Compound  Case  Theory  Remark  EA (bulk band edge, positive polar face) [eV]  χ (bulk CBM, P⁻ surface) [eV]
slab model of the orthorhombic Pca21 HfO₂ (101) surface (free-standing, 8 cation layers)  top and bottom surfaces each with 3 adsorbed NH₃ per 36 Å² cell, polar direction c  one-shot HSE06 on r²SCAN+rVV10 orbitals and geometries  not checked against measurements; it may have no barrier to the lower form; some molecules are loosely bound and turn easily; sensitive to the arrangement of H; only metastable; the k-mesh can miss a band edge  -1.21  1.29